{"compound": "cubic molybdenum", "space_group": "Im3̄m", "system": "freestanding 0.63-nm-thick (100)-oriented thin film, 4 atomic layers thick, top surface covered by an ordered fluorine overlayer at 10.1 atoms nm⁻², T = 300 K, current ∥ [011]", "method": "PBEsol on rescaled r2SCAN geometries", "remark": "not checked against measurements", "ballistic conductance per width (Fermi level shifted by -0.2 eV) [G₀/nm]": 8.33, "ballistic conductance per width (Fermi level shifted by -0.1 eV) [G₀/nm]": 7.21, "ballistic conductance per width (Fermi level shifted by +0.1 eV) [G₀/nm]": 6.97, "ballistic conductance per width (Fermi level shifted by +0.2 eV) [G₀/nm]": 7.39}
{"compound": "electron-impact dissociative attachment of RhOCl gas forming RhCl and O⁻", "method": "CCSD(T)//ωB97X-D3(BJ)", "remark": "not checked against measurements; some of this molecule's thresholds have a large triples correction", "thermochemical threshold energy at 0 K [eV]": 2.56}
{"compound": "the gas-phase dissociative ionization e⁻ + Rh(EtCp)(C2H4)2 → Rh(EtCp)(C2H4) + C2H4⁺ + 2 e⁻", "method": "B2GP-PLYP-D3(BJ)//ωB97X-D3(BJ)", "remark": "not checked against measurements", "thermochemical threshold energy at 0 K [eV]": 12.11}
{"compound": "gas-phase reaction Al(CH3CH(CH3)O)(C2H5)2 → Al(CH3CH(CH3)O)(C2H5)(CH2) + CH3", "method": "PBE0-D3(BJ)", "remark": "not checked against measurements", "reaction enthalpy at 298 K [kJ/mol]": 338.9, "reaction entropy at 298 K and 1 bar [J/(mol K)]": 167}
{"compound": "gas-phase ion-pair formation e⁻ + PMe2(NHMe) → PMe(NHMe)⁺ + CH3⁻ + e⁻", "method": "r2SCAN-D4//ωB97X-D3(BJ)", "remark": "not checked against measurements", "thermochemical threshold energy at 0 K [eV]": 9.29}
{"compound": "bare Si(100), with buckled dimers (p(2×2))", "system": "intact adsorbed hexafluorobutadiene, coverage 0.85 per nm²", "method": "r2SCAN on r2SCAN+rVV10 geometries", "shift of the vacuum level by the adsorbate (relative to the adsorbate-free surface) [eV]": 0.82}
{"compound": "bond-breaking step CH₂C(O)CHC(CH₂)O* → CH₂C(O)CHC(CH)O* + H* on oxygen-precovered rhodium (111), 6.0 O nm⁻²", "system": "1.01 nm² surface supercell", "method": "rev-vdW-DF2", "C-H distance in the transition state (breaking bond) [Å]": 1.67, "magnitude of the transition state's imaginary frequency (rigid slab) [cm-1]": 677, "net Bader charge on the adsorbate in the transition state [e]": -0.46, "zero-point correction to the forward barrier [eV]": -0.15}
{"compound": "Re substituting for Zr in free-standing monolayer 1T-ZrS₂", "method": "HSE06", "most stable charge with Fermi level in mid gap [e]": 0.00, "highest stable charge [e]": 1, "lowest stable charge [e]": -1}
{"compound": "amorphous InGaZnO4", "system": "O atom (bonded to 1 In and 3 Zn at 1.92 to 2.22 Å), defect-free, quenched sample 8", "method": "HSE06 on r2SCAN geometries", "remark": "such values missed their lab check; a learned potential made the glass; the sign means little, as η is near 1", "quadrupole coupling C_Q of ¹⁷O [MHz]": -2.68}
{"compound": "V_C near the interface of SiO₂ on the polar faces of 4H-SiC", "system": "1.3 Å deep in 4H-SiC from interface 1, SiO₂ on the (0001) Si face, 4-fold Si-coordinated site", "method": "HISS", "remark": "one site in one model; shallow levels aren't counted; the defect moves or rebonds away from this site; includes a wider rearrangement of the stack", "stable charge with the Fermi level at the VBM of 4H-SiC [e]": 2, "stable charge with the Fermi level at the CBM of 4H-SiC [e]": -2}
{"compound": "(101)-oriented α-cristobalite SiO₂ with a single-silanol surface concentration of 4.9 × 10¹⁴ cm⁻²", "system": "surface O atom (bonded to Si, and to Sn of the adsorbate; 0.1 Å above the adsorbate-free surface's top heavy atom) beside the adsorbed product of the step O-H* + Sn(NMe2)4 → O-Sn(NMe2)3* + HNMe2, surface coverage 0.61 nm⁻²", "method": "HSE06 ΔSCF on r2SCAN+rVV10 geometries", "remark": "its lab check passed, but had no case like this; the product may have lower forms", "core-level O 1s binding energy (from the vacuum level of the adsorbate-free surface, calibrated to one measured line) [eV]": 537.16, "core-level O 1s binding-energy shift (relative to the substrate's own line) [eV]": -0.79}
{"compound": "Ti_i (intralayer) in free-standing monolayer 2H-MoTe₂", "method": "rev-vdW-DF2", "remark": "such values missed their lab check", "transition level above valence band (+1/0) [eV]": -0.11, "transition level below conduction band (+1/0) [eV]": 1.22, "transition level relative to the vacuum level (+1/0) [eV]": -5.19, "transition level above valence band (0/-1) [eV]": 1.23, "transition level below conduction band (0/-1) [eV]": -0.12, "transition level relative to the vacuum level (0/-1) [eV]": -3.85}
{"compound": "bare TiN(100)", "system": "reaction AlMe2(OiPr) → AlMe(OiPr)* + Me* (AlMe2(OiPr) = isopropoxodimethylaluminium), 1.16 nm² cell", "method": "r2SCAN+rVV10", "remark": "this method missed its lab check on barriers", "activation barrier (from the adsorbed state) [eV]": 2.06, "transition-state energy (relative to the separated reactants) [eV]": -0.83}
{"compound": "alpha-quartz germania", "space_group": "P3₁21", "system": "carbon incorporated on the oxygen sublattice (C_O)", "method": "DD-RSH-CAM", "remark": "this charge state isn't settled", "distance from the C atom to its nearest neighbour, O (charge +4) [Å]": 1.11, "displacement of the C atom from the lattice site (charge +4) [Å]": 1.13, "distance from the C atom to its nearest neighbour, O (charge +2) [Å]": 1.18, "displacement of the C atom from the lattice site (charge +2) [Å]": 0.43, "distance from the C atom to its nearest neighbour, O (charge 0) [Å]": 1.19, "displacement of the C atom from the lattice site (charge 0) [Å]": 0.36}
{"compound": "clean (101̄0) facet of wurtzite-phase ZnO", "system": "reaction WF6 → WF5* + F* (dissociative adsorption), surface cell area 1.34 nm²", "method": "transition-state theory on r2SCAN+rVV10", "remark": "this method missed its lab check on barriers", "log10 of the rate constant of crossing the barrier in s⁻¹ (from the adsorbed state, 100 °C)": 8.1, "log10 of the rate constant of crossing the barrier in s⁻¹ (from the adsorbed state, 200 °C)": 9.1, "log10 of the rate constant of crossing the barrier in s⁻¹ (from the adsorbed state, 300 °C)": 9.8, "log10 of the rate constant of crossing the barrier in s⁻¹ (from the adsorbed state, 400 °C)": 10.3}
{"compound": "Ge(100)-(2×1), with one H on each dimer atom", "system": "etch step (*Ge)2GeF2 + HF(g) + H2O(g) → (*Ge)GeF3 + *GeH + H2O(g) (HF breaking the Ge-Ge back bond, with H2O as the proton's relay; once the site has reacted with 1 HF), 1.28 nm² cell", "method": "transition-state theory on rev-vdW-DF2//r2SCAN+rVV10", "remark": "r2SCAN+rVV10 missed its lab check on barriers; a lower path may exist", "log10 of the rate constant of crossing the barrier in s⁻¹ (from the adsorbed state, 25 °C)": -13.6, "log10 of the rate constant of crossing the barrier in s⁻¹ (from the adsorbed state, 250 °C)": -2.9, "log10 of the rate constant of crossing the barrier in s⁻¹ (from the adsorbed state, 600 °C)": 2.8}
{"compound": "CH₃Br_ads → CH₃_ads + Br_ads on silicon-terminated tetragonal MoSi₂(112)", "method": "harmonic transition-state theory on RPBE//rev-vdW-DF2", "log10 of the forward rate constant in s⁻¹ (200 °C)": 5.4, "log10 of the forward rate constant in s⁻¹ (300 °C)": 6.5, "log10 of the forward rate constant in s⁻¹ (400 °C)": 7.3, "log10 of the backward rate constant in s⁻¹ (300 °C, per site at unit coverages)": -12.7, "log10 of the reaction probability per collision from the gas (300 °C)": -8.7}
{"compound": "gaseous Si(SiH3)F3⁻", "system": "doublet, anion of: trifluoro(silyl)silane", "method": "ωB97X-D3(BJ)", "remark": "the ion is at best metastable", "lowest Hirshfeld spin population on one F atom": 0.02, "highest Hirshfeld spin population on one F atom": 0.07}
{"compound": "oxidation of the Ge-Sn bond in the GeSn cluster model GeH₂(OH)-SnH₃ by aqueous peracetic acid", "system": "single-step oxidation in 1 M etchant, 3 extra water molecules treated explicitly", "method": "ωB97M-V/SMD//B3LYP-D4", "remark": "this method missed its lab check; probably too high, as this functional overestimates saddles with a long O-O bond", "electronic energy of the transition state relative to the separated reactants (Ge-O forms, Sn-O forms, Ge-Sn breaks and O-O breaks) [kJ/mol]": 71.4}
{"compound": "diamond:N (Fd-3m host, 0.781% N occupancy of the C sites, 1.4×10²¹ dopants per cm³)", "system": "neutral dopants in a periodic supercell, lattice constants fixed at the undoped r2SCAN values, 3m site symmetry, without SOC", "method": "TASK on r2SCAN geometries", "remark": "not checked against measurements", "shift of the valence band edge on doping (aligned at the host's cores) [eV]": -0.016, "spectral weight kept by the valence band edge [%]": 97, "share of the valence band edge on N [%]": 2.0, "spin splitting of the valence band edge (minority minus majority) [eV]": 0.028, "shift of the conduction band edge on doping (aligned at the host's cores) [eV]": -0.059, "spectral weight kept by the conduction band edge [%]": 81}
{"compound": "gaseous AlCl2(dmp)", "system": "name: dichloro(3-dimethylaminopropyl)aluminium", "method": "PBE0-D3(BJ)//ωB97X-D3(BJ)", "remark": "not checked against measurements", "vertical ionization energy [eV]": 9.21, "adiabatic ionization energy [eV]": 8.21}
{"compound": "I atom loss from gaseous SiClBrI₂ to form SiClBrI", "method": "B2GP-PLYP-D3(BJ)//ωB97X-D3(BJ)", "remark": "not checked against measurements", "bond dissociation energy at 0 K [eV]": 2.93}
{"compound": "gas-phase reaction NHCHCHNH → NHCHCNH + H", "method": "a collision-limit estimate on CCSD(T)//PBE0-D3(BJ) with Lindemann falloff", "remark": "not checked against measurements", "log10 of an upper bound on the rate constant in s⁻¹ (300 °C, in 100 Pa of N2)": -19.5}
{"compound": "Ruddlesden-Popper-type Sr₃Ti₂O₇ in which Sr is partly replaced by La and Na (2 and 2, respectively, per 2 formula units)", "system": "lowest arrangement found, stress-free, space group Cc, the ideal Ruddlesden-Popper cell's axes a ≤ b", "method": "LDA", "remark": "the same calculation in PBEsol on the r2SCAN+rVV10 structure missed its lab check", "optical permittivity along a": 5.40, "optical permittivity along b": 5.40, "optical permittivity along c": 4.80}
{"compound": "Be–Sr pair (neutral atoms, isolated)", "system": "pair energy minus the sum of the isolated-atom energies, lowest state found", "method": "scalar-relativistic ωB97M-V", "remark": "not checked against measurements", "interaction energy (0.1 Å apart) [eV]": 10497.4, "interaction energy (0.125 Å apart) [eV]": 7257.7, "interaction energy (0.15 Å apart) [eV]": 5245.0, "interaction energy (0.2 Å apart) [eV]": 3029.2, "interaction energy (0.25 Å apart) [eV]": 1948.6, "interaction energy (0.3 Å apart) [eV]": 1348.9}
{"compound": "layered hexagonal AlN alloyed with Gd (33.3% of the cation sublattice), flat layers imposed", "system": "epitaxial constraint: wurtzite-phase (0001), biaxial strain +3%, single quasirandom configuration, Al₃₂Gd₁₆N₄₈", "method": "r2SCAN+rVV10", "volume per cation site [Å³]": 24.84, "c/a ratio": 1.397, "mean in-plane stress (positive if tensile) [GPa]": -6.6}
{"compound": "cubic aluminum", "space_group": "Fm3̄m", "system": "freestanding 1.38-nm-thick (111)-oriented thin film, number of atomic layers N = 6", "method": "RPBE on rescaled r2SCAN geometries", "remark": "not checked against measurements", "excess energy over the bulk crystal (0 K) [eV/atom]": 0.111, "excess energy per nominal surface area (0 K) [J/m²]": 0.75}
{"compound": "bare Ru(0001) surface", "system": "band of the in-plane vibration of H bonded to three Ru (2 modes per cell) at the reacting site before the step F* + H* → HF (earlier: HF dissociates at a bond to H), 1.0 nm² supercell", "method": "r2SCAN+rVV10", "remark": "such values missed their lab check in r2SCAN+rVV10", "harmonic wavenumber (intensity-weighted mean) [cm-1]": 804, "harmonic wavenumber with D in place of H [cm-1]": 569}
{"compound": "gas-phase dissociation AlHPh → AlH + Ph", "method": "r2SCAN-D4//ωB97X-D3(BJ)", "remark": "not checked against measurements", "bond dissociation energy at 0 K [eV]": 2.51}
{"compound": "2×1 reconstruction of the Si₀.₅Ge₀.₅ (100) surface terminated with one hydrogen per dimerized atom", "system": "reaction Si-H* + SiH4 → Si-SiH3* + H2, 1.22 nm² surface unit cell", "method": "r2SCAN+rVV10", "remark": "one random arrangement of the alloy; other bonds change too", "H-H distance at the transition state (a bond that the reaction forms) [Å]": 0.80, "Si-Si distance at the transition state (a bond that the reaction forms) [Å]": 3.80, "Si-H distance at the transition state (a bond that the reaction breaks, shorter of two) [Å]": 2.06, "Si-H distance at the transition state (a bond that the reaction breaks, longer of two) [Å]": 2.34, "lower bound on the transition state's imaginary frequency [cm-1]": 330}
{"compound": "conversion of adsorbed Al(CH₃)₂ClF and adsorbed IrF₅ into adsorbed Ir(CH₃)F₅ and adsorbed Al(CH₃)ClF on Al/Ir-terminated IrAl(110)", "method": "optB88-vdW//rev-vdW-DF2", "remark": "the same calculation in rev-vdW-DF2 missed its lab check; only an estimate, as no saddle converged", "activation barrier from the separately adsorbed reactants [eV]": 1.68}
{"compound": "hydroxylated monoclinic ZrO2(001), with 7.5 bridging OH per nm²", "system": "surface Zr atom (bonded to 6 O; 1.2 Å below the surface's top heavy atom; one of 4 alike)", "method": "r2SCAN ΔSCF on r2SCAN+rVV10 geometries", "remark": "its lab check passed, but had no case like this; less sure for a transition metal in a compound", "core-level Zr 3d5/2 binding-energy shift (relative to the substrate's own line) [eV]": -0.04, "initial-state part of the Zr 3d5/2 shift (relative to the substrate's own line) [eV]": -0.30, "final-state (screening) part of the Zr 3d5/2 shift (relative to the substrate's own line) [eV]": 0.26}